First-principles data

Ca2Ag3AuSi2S8 in P2, monoclinic by PET-OMAD-S (machine-learned potential) (remark: doubtful: the cell and its end members may not have kept one structure) → mixing enthalpy with respect to I222 CaAu2SiS4 and I222 CaAg2SiS4 2.846 meV/atom